DFT results

| crystal | space group | case | functional | remark | net magnetic moment [μB per atom] |
|---|---|---|---|---|---|
| tetragonal Fe₄Co₃Pd | P4/mmm | - | DFT-LDA | - | 2.0 |
| monoclinic GdGa₃O₆ | C2/m | - | GGA-PBE | - | 0.7 |
| CuV2S4 | Fd-3m | at 1.5 GPa | SCAN | - | 0.4 |
| rhombohedral Bi₂FeAlO₆ | R3 | under uniaxial strain of -0.5% in the [0001] direction | GGA-PBE | not the ground state | 0.5 |